Computed values

TlMoF4 [C2, No. 5]; r2SCAN meta-GGA; ρ_calc: 5.83 g/cm^3; energy above the convex hull of competing phases: 40 meV per atom; atomization energy per atom: 4.23 eV per atom